MgGa$_{2}$SnN$_{4}$ [I$\bar{4}$2m]; r2SCAN (remark: signs depend on the cell's orientation); piezoelectric modulus e$_{14}$ 0.54 C/m2; piezoelectric modulus e$_{36}$ 0.42 C/m2
Sr2ZnAsP [Cmc21]; r2SCAN+rVV10 and r2SCAN (remark: signs depend on the cell's orientation); piezoelectric modulus e$_{15}$ -0.10 C/m2; piezoelectric modulus e$_{24}$ -0.68 C/m2; piezoelectric modulus e$_{31}$ 0.07 C/m2; piezoelectric modulus e$_{32}$ -1.52 C/m2; piezoelectric modulus e$_{33}$ 0.96 C/m2
Se2S [P1]; r2SCAN+rVV10 and r2SCAN (remark: signs depend on the cell's orientation); piezoelectric modulus e$_{21}$ -0.01 C/m2; piezoelectric modulus e$_{22}$ -0.09 C/m2; piezoelectric modulus e$_{23}$ 0.00 C/m2; piezoelectric modulus e$_{24}$ 0.01 C/m2; piezoelectric modulus e$_{25}$ 0.00 C/m2; piezoelectric modulus e$_{26}$ -0.02 C/m2